r2SCAN+rVV10 predicts that Bi₂Cu₂O₅ in Iba2 has a theoretical band gap of 0.84 eV. r2SCAN meta-GGA gives Ti2VGa in P4/mmm a density of 5.76 g/cm³, an energy above competing phases of 40 meV/atom, a cohesive energy of 4.53 eV/atom and a states at Fermi level of 0.84 per eV per atom. r2SCAN+U predicts that AlCr₇O₁₂ in R3 has a volume of 9.6 Å³ per atom. HSE06 fit to orders gives Mg4VO5 in R-3m (transition: Néel) a Curie-Weiss temperature by the fit to orders in HSE06 of -1665 K. r2SCAN+U gives Tl2NiGeO5 in P1 an energy of formation of -1.25 eV per atom. r2SCAN meta-GGA gives RbNaCoMnSe₃ in P1̄ a volume of 26.8 Å³ per atom. r2SCAN meta-GGA gives CuIn₂ in Pnma (NM calculation) an energy of formation of 0.05 eV per atom. r2SCAN+rVV10 gives Cr₂ZrGeS₆ in Fdd2 a volume of 19.7 Å³ per atom.